First-principles data

DFT (PBEsol) run on CsK2OCl (P4/mbm) (remark: doubtful) finished: static dielectric constant = 17.7
DFT (r2SCAN) run on YTaO4 (C2/m) finished: density = 6.066 g/cm³, mean distance to the nearest neighbour = 1.969 Å, lattice constant a = 13.49 Å, lattice constant b = 3.967 Å, lattice constant c = 7.122 Å, β of the conventional cell = 106.5 ° [observed: YTaO4 (phase not stated): density 7.5 g/cm³ (Nb-activated phosphor)]